At the HSE level, LaY5Ir2O14 in C2/m (remark: doubtful: it includes the strain energy of another functional's geometry) shows an energy of mixing from La3IrO7 and Y3IrO7 in the Cmcm structure of -15.79 meV/atom.